First-principles data

Q: What does r2SCAN give for a regular Ge-Ge bond with added H and F near the interface of GeO2 on Ge(001) (1.1 Å into the Ge from interface 1) (remark: one site in one model; shallow levels aren't counted)?
A: The stable charge q for EV ≤ EF ≤ EC of Ge is 0.00 e.